Simulation summary

Formula	System	Theory	Remark	Result
Mo self-diffusion along the Σ17 (530)[001] symmetric tilt grain boundary in bcc Mo	-	DFT (PBEsol)	the same calculation in r2SCAN missed its lab check	activation energy Q for diffusion parallel to [001], incl. any defect formation 2.30 eV; activation energy Q for diffusion parallel to [35̄0], incl. any defect formation 2.51 eV
grain boundary diffusion of Ni along the Σ5 (210)[001] symmetric tilt grain boundary in fcc Cu	-	RPBE	the same calculation in r2SCAN missed its lab check; may depend on the cell's width	activation energy Q for diffusion parallel to [001], incl. any defect formation 0.78 eV; activation energy difference relative to bulk diffusion, along the easiest direction -1.20 eV; activation energy in the easiest direction minus the bulk value, plus the segregation energy -1.20 eV
Rh self-diffusion in bulk fcc Rh	-	DFT (PBEsol)	the same calculation in r2SCAN missed its lab check	Q (formation + migration) 4.07 eV
Cu self-diffusion along the coincidence interface of Cu(111) with C-terminated 3C-SiC(-1-1-1)	matched at 13:9 surface cells, rotated by 13.9°, SiC strained by -1.4% and -1.4%	RPBE	the same calculation in r2SCAN missed its lab check; an idealized interface	activation energy Q for diffusion parallel to [1̄01], incl. any defect formation 0.97 eV; activation energy Q for diffusion parallel to [12̄1], incl. any defect formation 0.97 eV
Al self-diffusion along the Σ3 (112)[1-10] symmetric tilt grain boundary in fcc Al	-	DFT (PBEsol)	the same calculation in r2SCAN missed its lab check	activation energy Q for diffusion parallel to [11̄0], incl. any defect formation 0.93 eV; activation energy Q for diffusion parallel to [111̄], incl. any defect formation 1.08 eV; activation energy difference relative to bulk diffusion, along the easiest direction -0.46 eV
Ti grain-boundary diffusion in the (101̄1)[12̄10] symmetric tilt GB of HCP Ru	-	r2SCAN meta-GGA	this method missed its lab check	activation energy Q for diffusion parallel to [12̄10], incl. any defect formation 3.74 eV; activation energy Q for diffusion parallel to [101̄2̄], incl. any defect formation 4.43 eV; activation energy difference relative to bulk diffusion, along the easiest direction -1.32 eV; activation energy in the easiest direction minus the bulk value, plus the segregation energy -1.57 eV
diffusion of C along the Σ3 (111) symmetric tilt grain boundary with a [11̄0] tilt axis in bcc Nb	-	DFT (PBEsol)	the same calculation in r2SCAN missed its lab check; a lower structure of the clean boundary exists	activation energy Q for diffusion parallel to [11̄0], incl. any defect formation 1.28 eV; activation energy Q for diffusion parallel to [112̄], incl. any defect formation 1.33 eV; activation energy difference relative to bulk diffusion, along the easiest direction -0.16 eV; activation energy in the easiest direction minus the bulk value, plus the segregation energy -0.72 eV
Al diffusion along the coincidence interface of Cu(111) with N-terminated TiN(111)	matched at 4:3 surface cells, rotated by 30°, TiN strained by -2.4% and -2.4%	RPBE	the same calculation in r2SCAN missed its lab check; an idealized interface	activation energy Q for diffusion parallel to [1̄01], incl. any defect formation 0.76 eV; activation energy Q for diffusion parallel to [12̄1], incl. any defect formation 0.76 eV; activation energy difference relative to bulk diffusion, along the easiest direction -0.87 eV; activation energy in the easiest direction minus the bulk value, plus the segregation energy -1.37 eV